Calculations on CaLi4As2 (calcium lithium arsenide) [R-3m] with PBEsol yield a formation energy of -0.86 eV per atom. With HSE06, we obtain for NaLaTi2O6 (sodium lanthanum titanium oxide) [P4/mmm] a calculated band gap of 3.40 eV. With DD-RSH-CAM, we obtain for K2SF2Cl4 [I4/mmm] a calculated band gap of 4.18 eV. Calculations on Au8Zn3 [C2/m] with r²SCAN+SOC (remark: doubtful: it includes the strain energy of another functional's geometry) yield a formation energy of -0.15 eV per atom. With PET-OMAD-S (machine-learned potential), we obtain for ordered ZrNb2MoSi1.5Ge0.5 [C2] a shear modulus (Hill average) of 80.36 GPa, a Young's modulus (Hill average) of 206.4 GPa, a Poisson's ratio (Hill average) of 0.284, a longitudinal speed of sound in a polycrystal of 5.910 km/s, a transverse speed of sound in a polycrystal of 3.246 km/s and an elastic Debye temperature of 424.2 K. Calculations on ordered TiIn0.5Al0.5 [P4/mmm] (+1.6% biaxial strain in the (100) plane) with vdW-DF3-opt2 yield a density of states within about 0.2 eV of the Fermi level of 0.835 states/eV per atom and a mean Fermi velocity of 3.107 10⁵ m/s. Calculations on B2 CoGa [Pm-3m] (at 20 GPa) with r²SCAN yield a lattice constant a of 2.767 Å, a density of 10.08 g/cm³, a mean distance to the nearest neighbour of 2.397 Å, a shortest distance from Ga to its first shell of neighbours of 2.397 Å, a longest distance from Ga to its first shell of neighbours of 2.397 Å and a change in volume of -7.868 %. In experiments on CoGa (CsCl type, Pm-3m) at ambient pressure, a = 2.882 Å. Calculations on K7Li5Sb4O16 [P2] with r²SCAN yield a formation energy of -1.76 eV per atom.